First-principles data

Formula  Case  Theory  Remark  E_B(Al 2p3/2) (adsorbate-free surface E_vac = 0, calibrated to one experimental line) [eV]
amorphous Al2O3 with 7.2 OH per nm²  surface Al atom (bonded to 5 O, and to N of the adsorbate; 1.9 Å below the adsorbate-free surface's top heavy atom) beside intact adsorbed pyridine, coverage 0.90 per nm²  PBEsol ΔSCF on r²SCAN+rVV10 geometries  one small patch, and a learned potential made the glass; the surface is metastable, as it has a lower form; its calibration, in a metal, may not carry over  79.38